{"formula": "(0001)-oriented graphite", "case": "one impact of a neutral 14 eV Ar atom, incident at 45° from the normal, on a line that passes 2.00 Å from C at the top and 1.01 Å from C at the top, slab at 0 K, depths below the host's highest atom, negative above it", "xc": "r2SCAN molecular dynamics", "remark": "one trajectory, not a mean", "distance from the projectile to the nearest atom at 45.6 fs [Å]": 2.17, "distance from the projectile to the nearest atom at 57.7 fs [Å]": 2.57, "distance from the projectile to the nearest atom at 69.6 fs [Å]": 2.73, "distance from the projectile to the nearest atom at 81.5 fs [Å]": 3.12, "distance from the projectile to the nearest atom at 93.2 fs [Å]": 3.47, "distance from the projectile to the nearest atom at 105 fs [Å]": 3.70}